Simulation summary

According to HSE06, a (100)-oriented film of RbIn<sub>4</sub>I<sub>5</sub> (~11 Å thick ({310} of the parent cubic lattice), outermost In replaced by Au) has a valence band maximum below the vacuum level of 5.20 eV.
At the HSE06 level, a two-dimensional crystal of triclinic In<sub>2</sub>SiS<sub>2</sub>Se (P-1) (1L) shows a valence band maximum below the vacuum level of 5.41 eV.
At the PBE0@PBE level, the (001) surface of GeSiO4 (P-421m) (11.2 Å film) shows a valence band maximum below the vacuum level of 8.13 eV.
According to r2SCAN, the (010) facet of monoclinic Ga<sub>5</sub>AlN<sub>3</sub>Sb<sub>3</sub> (Cm) (16.7 Å thick film) has a valence band maximum below the vacuum level of 4.88 eV.
According to HSE06, the (010) facet of monoclinic Pb<sub>2</sub>SeTe (C2/m) (4.4 Å thick film) has a valence band maximum below the vacuum level of 5.13 eV.
According to SOGGA, the (001) facet of monoclinic germania (GeO<sub>2</sub>) (C2/m) (19.6 Å thick film) has a valence band maximum below the vacuum level of 8.15 eV.
At the rVV10 level, a two-dimensional crystal of monoclinic NaAlP<sub>2</sub>Se<sub>6</sub> (C2) (2-layer-thick film) shows a valence band maximum below the vacuum level of 6.10 eV.
At the r2SCAN level, the (010) surface of Ga5AlP4As2 (Cm) (17.5 Å film) shows a valence band maximum below the vacuum level of 5.48 eV.
According to vdW-DF-C09, a two-dimensional crystal of rhombohedral Te<sub>2</sub>Se (R3m) (2-layer-thick film) (remark: doubtful) has a valence band maximum below the vacuum level of 5.88 eV.
According to HSE06, the (010) facet of orthorhombic Ag<sub>2</sub>TlAsS<sub>4</sub> (I222) (10.1 Å thick film) has a valence band maximum below the vacuum level of 5.95 eV.
At the PBEsol level, the (001) facet of monoclinic K<sub>2</sub>TeBr<sub>4</sub>I<sub>2</sub> (C2/m) (19.3 Å thick film) shows a valence band maximum below the vacuum level of 5.87 eV.
According to HISS, the (010) facet of monoclinic MgCdZn<sub>2</sub>Se<sub>4</sub> (Cm) (6.2 Å thick film) has a valence band maximum below the vacuum level of 6.64 eV.
At the MS-B86bl level, the (100) facet of Pb3SSeTe (C2/m) (thickness t = 6.5 Å) shows a valence band maximum below the vacuum level of 4.22 eV.
At the PBEsol level, the (100) facet of tetragonal Pb<sub>4</sub>GeSe<sub>5</sub> (I4) (9.5 Å thick film) shows a valence band maximum below the vacuum level of 4.63 eV.
According to TM, the (11-20) facet of rhombohedral Mg<sub>2</sub>Cd<sub>3</sub>STe<sub>4</sub> (R3m) (6.7 Å thick film) has a valence band maximum below the vacuum level of 5.50 eV.
At the WC level, the (100) surface of AgSbS2 (P4mm) (11.0 Å film) shows a valence band maximum below the vacuum level of 4.80 eV.
According to PBEsol+D3, a two-dimensional crystal of LaTlI has a valence band maximum below the vacuum level of 3.98 eV.
At the PBEsol level, the (010) surface of ScAuSnS2Se (Cmcm) (21.0 Å film) shows a valence band maximum below the vacuum level of 4.71 eV.
At the HSE06 level, the (100) facet of tetragonal K<sub>2</sub>CdGeSe<sub>4</sub> (I-4) (7.5 Å thick film) shows a valence band maximum below the vacuum level of 5.90 eV.
At the r2SCAN level, the (100) facet of tetragonal Cs<sub>2</sub>CdGeTe<sub>4</sub> (I-42m) (4.5 Å thick film) shows a valence band maximum below the vacuum level of 5.18 eV.
According to r2SCAN, the (100) facet of tetragonal Sr<sub>2</sub>HfSnO<sub>6</sub> (I4/m) (8.5 Å thick film) has a valence band maximum below the vacuum level of 6.24 eV.
According to PBEsol+D3, the (100) facet of tetragonal MgZn<sub>2</sub>Se<sub>3</sub> (I-4m2) (8.1 Å thick film) has a valence band maximum below the vacuum level of 6.01 eV.
According to r2SCAN+D3(BJ), a two-dimensional crystal of ε-indium monoselenide (P-6m2) (3-layer-thick film) has a valence band maximum below the vacuum level of 5.77 eV.
According to r2SCAN+D3(BJ), a two-dimensional crystal of CdI2-type silicon disulfide (3-layer-thick film) has a valence band maximum below the vacuum level of 6.73 eV.
According to r2SCAN, the (010) surface of Ga2NP (Cm) (8.8 Å film) (remark: doubtful: the cell isn't fully relaxed) has a valence band maximum below the vacuum level of 5.10 eV.
According to HSE06, the (010) surface of ScBi3Se6 (P21/m) (4.0 Å film) has a valence band maximum below the vacuum level of 5.93 eV.
According to LDA, the (001) surface of SrP2 (P21/c) (8.9 Å film) (remark: doubtful: the cells may differ in a second way, such as a distortion that only some of them made, so their differences needn't come from the stated change) has a valence band maximum below the vacuum level of 3.79 eV.
At the optB88-vdW level, the (010) surface of InGa2P2Sb (Imm2) (8.2 Å film) shows a valence band maximum below the vacuum level of 4.43 eV.
According to r2SCAN+D3(BJ)-ATM, a neutral Hf<sub>Sn</sub> center in a sheet of HfSnPtSe<sub>6</sub> (calculated in a cell of 36 atoms) has a valence band maximum below the vacuum level of 6.01 eV.
At the r2SCAN level, a neutral S<sub>Pt</sub> center in a sheet of Hf<sub>2</sub>Pt<sub>2</sub>S<sub>3</sub>Se<sub>5</sub> (calculated in a cell of 36 atoms) (remark: doubtful) shows a valence band maximum below the vacuum level of 5.87 eV.
According to r2SCAN+D3(BJ), a two-dimensional crystal of triclinic AsNbO<sub>4</sub> (P-1) (2-layer-thick film) has a valence band maximum below the vacuum level of 6.53 eV.
According to HSE06, the (100) facet of tetragonal CsCdAs (P4/nmm) (13.8 Å thick film) has a valence band maximum below the vacuum level of 3.10 eV.